formula, case, method, remark, isotropic component of the aluminum-27 hyperfine interaction [MHz], axial part b of the aluminum-27 hyperfine interaction (A∥ = A_iso + 2b) [MHz]
sapphire (Al2O3), "Ta interstitial defect (Ta_{i}), charge +1, spin 1, about S6 symmetry, nucleus: Al with 6 O at 1.83 to 1.98 Å, 3.69 Å from the atom with the most spin, mean of 6 alike", HSE, the isotropic part lacks core polarization, 6.92, 0.61
2H-AlN, "Pd incorporated on the Al sublattice (PdAl), charge +1, spin 1, about C3v symmetry, nucleus: Al with 4 N at 1.87 to 1.89 Å, 3.18 Å from the atom with the most spin, mean of 6 alike", DD-PBE0 on HSE06 geometries, the isotropic part lacks core polarization, -1.22, 0.78